First-principles data

Calculations on VSn₃S₅Se₃ (space group #6) with HSE06 yield a density of states within about 0.4 eV of the Fermi level of 0.062 states/eV per atom, a spin polarisation near the Fermi level of 31.26 % and a largest spin moment on one atom of 1.192 μB. Calculations on SrNi₂Ge₂ (space group #69) with PBEsol yield a density of states within about 0.4 eV of the Fermi level of 0.646 states/eV per atom and a highest zone-centre vibration of the computed cell of 254.5 cm⁻¹. Calculations on TaNbCo₁₀ (space group #12) with PBEsol yield a density of states within about 0.4 eV of the Fermi level of 1.139 states/eV per atom, a spin polarisation near the Fermi level of -32.54 %, a shear modulus (Hill average) of 113.9 GPa, a Young's modulus (Hill average) of 295.5 GPa, a highest zone-centre vibration of the computed cell of 282.4 cm⁻¹ and a largest spin moment on one atom of 1.244 μB. With AM05, we obtain for B2 VRu (space group Pm-3m) a density of states within about 0.4 eV of the Fermi level of 1.669 states/eV per atom.